| formula | space group | method | average volume per atom [Å³/atom] |
|---|---|---|---|
| Hf3Zr3PdSb2 | P-62m | r2SCAN | 21.5 |
| monoclinic scandium niobate | C2/c, monoclinic | SevenNet-0 (machine-learned potential) | 11.4 |